DFT results

1. hexagonal LuMnO3 in No. 185: r²SCAN+U V_zz(Mn) 1.84 ×10²¹ V/m², EFG asymmetry (Mn) 0.09, modulus of the manganese nuclear quadrupole coupling e²Qq/h 14.7 MHz, frequency of the uppermost Mn NQR line 4.39 MHz